RuAl2 (space group Fddd), at 3 GPa | DFT-r2SCAN (remark: without LO-TO splitting) | highest zone-center phonon 486 cm-1